Simulation summary

Q: What does DFT-r2SCAN give for orthorhombic ordered Sr0.5Ca0.5Sn [Pmma]?
A: The elastic shear modulus is 24 GPa and the Young's modulus (Y) is 59 GPa.

Task: estimate the DFT-r2SCAN result for rhombohedral Sc2Hf3N4 [R-3m].
Answer: calculated electronic band gap 0.00 eV